Computed values

We ran PET-MAD-S 1.6 (machine-learned potential) on NiRuGe₂ (P2₁/m) (-1.2% equibiaxial strain in (001)) and found that its atomic volume is 13.9 Å3/atom. We ran r2SCAN meta-GGA on Ru₉NbTaTi (P4mm) and found that its atomic volume is 14.4 Å3/atom.